First-principles data

- GaN (space group P63mc) with 1.39% Si occupancy of the Ga sites (6.1×10²⁰ Si atoms per cm³), regularly spaced neutral dopants, constrained to the pristine r2SCAN cell, no SO coupling: r2SCAN (remark: the same calculation in HSE06 missed its lab check) calculated change in E$_{g}$ with doping (host-like valence edge to host-like conduction edge) -0.001 eV
- SiGe (F-43m) with C on 0.926% of the Ge sites (2.2×10²⁰ cm⁻³), ordered alloy, periodic array of neutral dopants, at the undoped r2SCAN lattice, no spin-orbit coupling: TASK on r²SCAN geometries (remark: the same calculation in HSE06 missed its lab check) calculated change in E$_{g}$ with doping (host-like valence edge to host-like conduction edge) -0.006 eV
- bulk Ge (Fd-3m) containing Ga_Ge defects at a site fraction of 0.463% (2.0×10²⁰ cm⁻³), periodic arrangement of neutral dopant atoms, undoped bulk r2SCAN cell dimensions, without spin-orbit coupling, E$_{CBM}$ evaluated at L: r2SCAN (remark: the same calculation in HSE06 missed its lab check; the band edge that is followed isn't the host's outermost in this method) calculated change in E$_{g}$ with doping (host-like valence edge to host-like conduction edge) -0.011 eV
- P63mc ZnO containing 1.2×10²¹ cm⁻³ of H_O substitutional defects (2.78% of O sites), neutral impurities periodically arranged on sites of 3m symmetry, undoped crystal's r2SCAN cell dimensions, no spin-orbit interaction: HSE06 on r²SCAN geometries (remark: this method missed its lab check; another form is close in energy, and other methods may prefer it) calculated change in E$_{g}$ with doping (host-like valence edge to host-like conduction edge) 0.112 eV
- SnO2 (P42/mnm) with Ge on 2.08% of the Sn sites (5.7×10²⁰ cm⁻³), periodic array of neutral dopants, at the undoped r2SCAN lattice, no spin-orbit coupling: TASK on r²SCAN geometries (remark: the same calculation in HSE06 missed its lab check) calculated change in E$_{g}$ with doping (host-like valence edge to host-like conduction edge) -0.074 eV
- SiGe (F-43m) with Bi on 0.926% of the Si sites (2.2×10²⁰ cm⁻³), ordered alloy, periodic array of neutral dopants, at the undoped r2SCAN lattice, no spin-orbit coupling: TASK on r²SCAN geometries (remark: the same calculation in HSE06 missed its lab check) calculated change in E$_{g}$ with doping (host-like valence edge to host-like conduction edge) -0.027 eV
- InAs (space group F-43m) doped with 6.6×10²⁰ cm⁻³ Mg occupying 3.7% of the In sublattice, periodically repeated neutral impurity, at the pure host's r2SCAN+rVV10 lattice constants, SOC not included: TASK on r²SCAN geometries (remark: the same calculation in HSE06 missed its lab check) calculated change in E$_{g}$ with doping (host-like valence edge to host-like conduction edge) 0.087 eV
- SiGe (space group F-43m) doped with 7.3×10²⁰ cm⁻³ B occupying 3.12% of the Si sublattice, ordered alloy, neutral dopants in a periodic supercell, undoped r2SCAN lattice parameters, without SOC: r2SCAN (remark: the same calculation in HSE06 missed its lab check) calculated change in E$_{g}$ with doping (host-like valence edge to host-like conduction edge) -0.013 eV